First-principles data

Formula	Symmetry	System	Method	Remark	Surface energy [J/m²]
TaVCrC2	R3m	(11-20) surface plane, slab thickness = 8.9 Å	optPBE-vdW	doubtful: it includes the strain energy of another functional's geometry	3.1